Calculated properties

r²SCAN predicts that a self-trapped hole (STH) in Ag₂PSe₃ [P2₁2₁2₁] (remark: no self-trapped carrier was found) has a trapping energy of 0.00 eV. r²SCAN gives a self-trapped hole (STH) in silver magnesium gallium fluoride (AgMgGaF₆) [P-31c] a trapping energy of 1.29 eV, a level above valence band of 2.82 eV, a distortion energy of 1.53 eV and a hopping barrier of 0.49 eV. r²SCAN predicts that a self-trapped hole (STH) in hafnium zirconium oxide (Hf₇ZrO₁₆) [P1] has a trapping energy of 0.54 eV, a level above valence band of 1.60 eV and a distortion energy of 1.06 eV. r2SCAN+rVV10 gives a self-trapped electron in ScInSe2 [R3m] (remark: no self-trapped carrier was found) a trapping energy of 0.00 eV. r²SCAN predicts that a small electron polaron in gallium aluminum oxide (Ga₇AlO₁₂) [P-1] (remark: no self-trapped carrier was found) has a trapping energy of 0.00 eV. r²SCAN predicts that a small electron polaron in YCuTeS [P2₁/c] (remark: no self-trapped carrier was found) has a trapping energy of 0.00 eV. r²SCAN gives a small electron polaron in strontium bismuth oxide (Sr₄Bi₂O₉) [P2₁/c] (remark: the carrier may be free) a trapping energy of 0.38 eV, a level below conduction band of 1.03 eV and a distortion energy of 0.65 eV. r2SCAN+rVV10 predicts that a self-trapped hole (STH) in Sr₃Te₂S [I4/mmm] (remark: no self-trapped carrier was found) has a trapping energy of 0.00 eV. r²SCAN gives a self-trapped electron in CuAuIn2S4 [Fmm2] (remark: no self-trapped carrier was found) a trapping energy of 0.00 eV. r²SCAN predicts that a small electron polaron in In₂Si₂O₇ [C2/m] (remark: no self-trapped carrier was found) has a trapping energy of 0.00 eV. r²SCAN predicts that a self-trapped electron in orthorhombic Ca2Si [Pnma] (remark: no self-trapped carrier was found) has a trapping energy of 0.00 eV. r²SCAN gives a small electron polaron in zinc beryllium selenide (ZnBeSe₂) [I-42d] (remark: no self-trapped carrier was found) a trapping energy of 0.00 eV. r²SCAN gives a self-trapped hole (STH) in zinc-blende BN (remark: no self-trapped carrier was found) a trapping energy of 0.00 eV. r²SCAN predicts that a self-trapped hole in Sr2CoTaO6 [Fm-3m] has a trapping energy of 0.30 eV, a level above valence band of 0.70 eV and a distortion energy of 0.40 eV. r²SCAN gives a self-trapped hole (STH) in chalcopyrite BeSiAs₂ [I-42d] (remark: no self-trapped carrier was found) a trapping energy of 0.00 eV. r²SCAN gives a self-trapped electron in β-RuP4 [P-1] (remark: no self-trapped carrier was found) a trapping energy of 0.00 eV. r²SCAN gives a self-trapped electron in AgC3O5N5 [P21/c] a trapping energy of 0.36 eV, a level below conduction band of 0.82 eV, a distortion energy of 0.46 eV and a hopping barrier of 0.09 eV. r2SCAN+rVV10 predicts that a self-trapped hole (STH) in hexagonal CdTe (remark: no self-trapped carrier was found) has a trapping energy of 0.00 eV. r²SCAN gives a self-trapped hole (STH) in copper indium aluminum sulfide (Cu₂InAlS₄) [I-42m] (remark: no self-trapped carrier was found) a trapping energy of 0.00 eV. r2SCAN+rVV10 predicts that a small electron polaron in Al₂TeSe₂ [I4₁md] has a trapping energy of 0.14 eV, a level below conduction band of 1.12 eV and a distortion energy of 0.98 eV. r2SCAN+rVV10 predicts that a self-trapped hole (STH) in 3R-WSe₂ (remark: no self-trapped carrier was found) has a trapping energy of 0.00 eV. r²SCAN predicts that a self-trapped hole (STH) in beta-SrCN₂ has a trapping energy of 0.33 eV, a level above valence band of 1.14 eV, a distortion energy of 0.81 eV and a hopping barrier of 0.16 eV. r²SCAN predicts that a self-trapped electron in LiSr2(CN2)Br3 [Fd-3m] has a trapping energy of 0.58 eV, a level below conduction band of 2.87 eV and a distortion energy of 2.29 eV. r²SCAN predicts that a self-trapped hole (STH) in TiSiO₄ [F-43m] has a trapping energy of 0.41 eV, a level above valence band of 1.15 eV and a distortion energy of 0.74 eV. r²SCAN predicts that a small electron polaron in Pb₂NbO₂(SeO₃)₂Cl [P2₁] has a trapping energy of 0.17 eV, a level below conduction band of 1.52 eV and a distortion energy of 1.35 eV. r²SCAN predicts that a self-trapped hole (STH) in barium hafnium fluoride (BaHfF₆) [Cmme] has a trapping energy of 2.17 eV, a level above valence band of 5.19 eV and a distortion energy of 3.02 eV. r²SCAN gives a self-trapped electron in LiTaO2 [P63/mmc] (remark: no self-trapped carrier was found) a trapping energy of 0.00 eV. r²SCAN predicts that a small electron polaron in gallium aluminum phosphide (GaAl₃P₄) [P-43m] (remark: no self-trapped carrier was found) has a trapping energy of 0.00 eV. r2SCAN+rVV10 gives a self-trapped hole in Ba4In2Te2Se5 [P4/mbm] a trapping energy of 0.12 eV, a level above valence band of 0.49 eV, a distortion energy of 0.37 eV and a hopping barrier of 0.04 eV. r²SCAN predicts that a self-trapped hole in CuZnGaSe3 [Cm] (remark: no self-trapped carrier was found) has a trapping energy of 0.00 eV. r2SCAN+rVV10 predicts that a self-trapped hole (STH) in barium tin telluride (Ba₅SnTe₆) [C2/m] has a trapping energy of 0.27 eV, a level above valence band of 0.62 eV and a distortion energy of 0.35 eV. r²SCAN gives a self-trapped hole (STH) in magnesium mercury sulfide (Mg₄HgS₅) [R3m] (remark: no self-trapped carrier was found) a trapping energy of 0.00 eV.